Computed values

Compound & Space group & Case & Method & Remark & Result & lab value \\
\hline
RhPtAgAl & F-43m & at 10 GPa & DFT (r2SCAN) & - & V/N 14.4 A^3/atom & - \\
Rh$_{8}$Au & I4/mmm & -2% biaxial strain in the (001) plane & DFT (r2SCAN) & doubtful & strain energy per atom 15.12 meV per atom & - \\
Ag$_{2}$MnSiSSe$_{3}$ & Cm & - & MACE-MPA-0 (machine-learned potential) & - & lowest zone-center optical phonon frequency (negative if imaginary) 40.23 cm-1 & - \\
In$_{2}$O$_{2}$Te & I4/mmm & - & SCAN+rVV10 & - & E$_{f}$ -1.08 eV/atom & - \\
Ba$_{2}$FeCuO$_{4}$ & C2/m & at 4.5 GPa & hybrid DFT (HSE06) & - & calculated band gap 2.85 eV & - \\
Pd$_{9}$AgBi$_{2}$ & P4/mmm & at 4 GPa & DFT (r2SCAN) & - & cell parameter a 4.023 Å; c 12.01 Å; ρ 12.67 g cm⁻³; average distance from each atom to its closest neighbor 2.802 Å; shortest center-to-vertex distance in the Bi coordination polyhedron 2.797 Å; first-shell Bi bond distance (max.) 2.929 Å & - \\
Zn$_{2}$In$_{2}$S$_{5}$ & R3m & -1.5% biaxial strain in the (11-20) plane & DFT-LDA & - & calculated band gap 0.27 eV & unstrained Zn2In2S5 (IIIa, R3m): band gap = 2.65 eV (77 K, direct, E perpendicular to c, reflection) \\
TaRuNi4 & F-43m & - & DFT (PBEsol) & - & E$_{f}$ -0.21 eV/atom & - \\
MgHfNi4 & F-43m & - & PET-MAD-S 1.6 (machine-learned potential) & - & V/N 12.9 A^3/atom & - \\
V$_{2}$Cu & P-3m1 & - & r2SCAN-L & - & calculated band gap 0.00 eV & - \\
Co$_{4}$NiPt$_{4}$Cu & Cm & at 6 GPa & MVS & - & total magnetic moment per atom 0.99 μ_B/atom & - \\
LiMgNiPb & F-43m & - & RPA@r2SCAN & doubtful: it includes the strain energy of another functional's geometry & E$_{f}$ -0.21 eV/atom & - \\